Relaxed structures from a DFT study of Ru(EtCp)2 adsorbed on amorphous InGaZnO4 with 6.9 OH per nm²

They can include metastable forms and reference structures, such as a clean host or a free molecule. Learned potentials proposed many of the starting structures, and made any amorphous part.

A slab (C14Ga12H32In12O55RuZn12), relaxed in r2SCAN+rVV10 with the first 49 atoms held:
138
Lattice="10.829 0 0 0.3179 10.7511 0 0 0 36" pbc="T T F"
H 6.159 1.301 5.038
H 9.985 6.903 5
O 6.706 1.677 5.732
H 1.831 8.44 5.737
O 10.09 6.826 5.95
O 8.868 9.608 6.05
H 6.772 5.285 6.134
O 2.513 8.651 6.381
H 3.297 10.146 6.561
Zn 3.717 7.121 6.902
Zn 6.086 3.032 7.03
O 6.423 4.947 6.963
O 2.601 5.678 7.016
In 7.698 0.346 7.124
Zn 0.766 6.134 7.088
Ga 9.493 8.29 7.071
O 3.888 10.652 7.162
O 5.386 7.717 7.442
O 4.489 2.702 8.114
O 0.259 7.92 8.051
O 1.716 3.176 8.243
Zn 1.709 9.127 8.236
Ga 4.83 9.322 8.173
O 7.258 2.042 8.269
In 2.622 1.39 8.402
H 9.552 5.044 8.396
O 10.501 5.272 8.447
O 8.415 7.617 8.45
O 6.345 10.305 8.376
In 3.377 4.463 8.578
In 6.727 6.307 8.645
O 9.246 10.389 8.787
O 0.994 0.127 8.881
O 3.435 8.629 9.243
In 5.629 1.426 9.6
O 8.09 4.944 9.619
O 4.987 5.459 9.582
Ga 10.218 0.599 9.681
O 9.913 2.411 9.734
Zn 8.079 2.971 9.749
In 10.23 7.105 9.838
In 7.68 9.351 9.783
In 0.573 3.853 9.89
O 3.678 0.929 10.12
O 2.184 5.177 10.183
Zn 4.381 7.154 10.381
O 6.287 7.765 10.385
O 6.467 2.804 10.964
Zn 2.419 8.977 10.968
O 0.567 8.503 10.882
O 6.585 0.077 10.97
O 1.534 2.354 11.116
O 10.4 5.542 11.214
Zn 5.674 4.576 11.287
Ga 8.676 4.988 11.431
O 8.77 8.322 11.43
O 9.959 0.343 11.52
Ga 2.89 1.193 11.861
O 3.296 7.32 11.903
Ga 7.126 7.551 12.098
Ga 10.276 9.337 12.075
O 8.907 3.305 12.18
O 7.179 5.718 12.213
In 2.302 5.435 12.277
O 3.036 10.11 12.33
In 10.748 2.174 12.443
In 6.516 1.249 12.599
O 4.25 4.601 12.642
O 4.439 1.654 12.88
O 5.992 8.499 13.185
Zn 4.093 8.612 13.15
O 1.628 1.343 13.458
O 0.973 4.068 13.523
Ga 4.717 3.255 13.763
O 1.326 6.585 13.837
O 10.804 9.633 13.82
O 6.586 2.937 14.017
Ga 8.386 3.353 13.975
O 7.39 0.033 14.079
Zn 1.883 10.299 14.173
H 1.859 7.273 14.291
O 9.707 2.093 14.412
O 8.373 7.884 14.359
O 9.104 4.917 14.546
Ga 7.034 9.151 14.571
Zn 9.2 0.3 14.729
Ga 0.194 5.345 14.74
O 2.906 8.697 14.736
In 1.53 2.582 15.087
Zn 10.268 8.412 15.201
O 3.6 3.253 15.257
Ga 8.471 6.39 15.47
H 3.352 8.739 15.588
O 10.291 6.681 15.92
O 1.425 0.685 16.014
H 6.426 1.886 16.07
H 4.02 3.11 16.132
O 0.799 4.207 16.208
O 6.211 8.907 16.168
O 9.876 10.01 16.343
H 3.955 0.797 16.355
H 0.67 0.457 16.572
O 7.124 6.153 16.614
H 8.867 2.559 16.702
H 6.668 7.007 16.709
H 6.036 9.72 16.655
H 10.937 4.102 16.87
C 6.018 1.472 16.982
H 9.153 9.898 16.967
C 4.705 0.904 17.126
H 5 5.21 17.104
H 7.919 3.758 17.607
C 8.627 2.931 17.702
H 2.538 4.218 17.665
C 4.682 4.747 18.026
H 9.55 3.323 18.141
C 6.687 1.38 18.247
C 3.393 4.206 18.324
C 4.563 0.454 18.475
H 8.754 0.955 18.541
Ru 4.905 2.613 18.481
C 8.078 1.819 18.589
H 4.008 10.723 18.889
C 5.782 0.745 19.16
C 5.5 4.585 19.182
H 6.528 4.905 19.268
H 8.082 2.144 19.635
C 3.424 3.707 19.66
H 5.998 0.528 20.196
H 2.601 3.233 20.174
C 4.729 3.94 20.203
H 6.254 3.377 21.564
C 5.194 3.646 21.596
H 4.393 1.636 21.718
H 5.136 4.572 22.182
C 4.397 2.558 22.303
H 3.359 2.861 22.451
H 4.819 2.342 23.285
